compound; system; theory; remark; ²⁹Si HFC A_xx (principal value of smallest magnitude) [MHz]; middle principal silicon-29 HFC value by magnitude [MHz]; ²⁹Si principal hyperfine coupling constant of largest magnitude [MHz]
diamond cubic Si; (Te_Si–Te_Si) defect complex, charge +1, spin 1/2, about C3v symmetry, nucleus: Si with 4 Si at 2.35 to 2.36 Å, 4.49 Å from the atom with the most spin, mean of 3 alike; HSE06; "probably depends on the cell's size; the isotropic part lacks core polarization"; -18.0; -18.1; -18.8
4H-SiC; chlorine dopant on a carbon site next to a vanadium dopant on a silicon site, 4H polytype, charge +3, spin 1/2, on the quasi-cubic site of C and the quasi-cubic site of Si, about Cs symmetry, nucleus: Si with 4 C at 1.87 to 1.90 Å, 3.21 Å from the atom with the most spin, mean of 2 alike; HSE06; the isotropic part lacks core polarization; -7.66; -8.12; -9.81